Calculated properties

TiPt12Sn3 (P4/mmm, No. 123), substitutional Ga impurity at the Sn site (site 1 of 2), 1/6 substitution / r2SCAN+SOC (remark: doubtful: it includes the strain energy of another functional's geometry) / substitution energy E_sub: -0.5 eV
Co4NiCu (P-6, No. 174), substitutional Zn impurity at the Cu site, 1/6 substitution / vdW-DF2 (remark: doubtful: it includes the strain energy of another functional's geometry) / substitution energy E_sub: -0.2 eV
IrIn6Se2S (P1), Br substituting for Se (5-fold site), 1 in 6 / HSE06 (remark: doubtful: it includes the strain energy of another functional's geometry) / substitution energy E_sub: -0.6 eV
Na4Ag2PSb (Amm2, No. 38), substitutional Ge impurity at the Sb site, 1/4 substitution / AM05 (remark: doubtful: it includes the strain energy of another functional's geometry) / substitution energy E_sub: 1.5 eV
HfGe3O8 (C2/m, No. 12), substitutional Ga impurity at the Ge site (site 2 of 2), 1/9 substitution / PBEsol / substitution energy E_sub: 1.1 eV
ZrPdSi (Pnma), Hf substituting for Zr, 1 in 8 / LDA (remark: doubtful: it includes the strain energy of another functional's geometry) / substitution energy E_sub: 0.2 eV
RbCuO2 (C2/c, No. 15), substitutional Cs impurity at the Rb site, 1/8 substitution / SevenNet-l3i5 (machine-learned potential) / substitution energy E_sub: 0.0 eV
Sc3Hf2Sb3 (P6_3/mcm, No. 193), substitutional Ge impurity at the Sb site, 1/12 substitution / mBEEF (remark: doubtful: it includes the strain energy of another functional's geometry) / substitution energy E_sub: 0.2 eV